We ran r2SCAN+D3(BJ) on GaB3N3P (P3m1) and found that its density is 2.779 g/cm^3, its ⟨dNN⟩ is 1.684 Å, its cell length a is 2.875 Å, its c-axis lattice parameter is 14.62 Å and its avg. NN distance at the Ga site (3 neighbors) is 1.716 Å.
We ran WC on Ti2LaKO6 (Amm2) and found that its hole effective mass mh* harmonically averaged over directions is 1.357 mₑ.